First-principles data

NbWMo2Co12 [No. 44], V_Co^{×} (site 2 of 6), 32-atom supercell, referenced to the pure elements by SevenNet-0 (machine-learned potential) => formation enthalpy 1.7 eV
LiZrMn2Se6 [No. 164], Zr_i^{×}, 30-atom supercell, referenced to the pure elements by HSE (remark: doubtful: it includes the strain energy of another functional's geometry) => formation enthalpy -3.9 eV
Ta3MoS6Se2 [Imm2], neutral N interstitial, 24-atom cell, from the pure elements by rVV10 => formation enthalpy 1.4 eV
Rh2NiAl3 [P4/mmm], neutral Ni vacancy, 24-atom cell, from the pure elements by GGA-PBEsol => formation enthalpy 1.2 eV
Y2Sc4Ge3O2 [No. 139], V_Y^{×}, 33-atom supercell, referenced to the pure elements by GAM (remark: doubtful: it includes the strain energy of another functional's geometry) => formation enthalpy 3.1 eV
Na3VBr6 [No. 5], Vac_Br^{×} (site 2 of 3), 30-atom supercell, referenced to the pure elements by WC (remark: doubtful: it includes the strain energy of another functional's geometry) => formation enthalpy 2.0 eV
LaTaN2O [No. 26], V_Ta^{×}, 40-atom supercell, referenced to the pure elements by DFT-LDA (remark: doubtful: it includes the strain energy of another functional's geometry) => formation enthalpy 13.7 eV
Ta2CN [No. 187], C_N^{×}, 32-atom supercell, referenced to the pure elements by GGA-PBEsol => formation enthalpy 2.1 eV
Ba4Sb3 [No. 220], V_Ba^{×}, 28-atom host supercell, Ba-rich regime by HSE (remark: doubtful: it includes the strain energy of another functional's geometry) => formation enthalpy 4.1 eV
InGaSeTe [No. 156], V_Se^{×} (site 2 of 3), 36-atom supercell, referenced to the pure elements by r²SCAN (remark: doubtful: it includes the strain energy of another functional's geometry) => formation enthalpy 3.3 eV
RhCoAl2 [No. 225], Rh_Al^{×}, 32-atom supercell, referenced to the pure elements by MS-B86bl => formation enthalpy 2.7 eV
Hg3Zn2Se5 [No. 8], V_Hg^{×} (site 1 of 3), 30-atom supercell, referenced to the pure elements by r2SCAN+D3(BJ)-ATM (remark: doubtful) => formation enthalpy 1.8 eV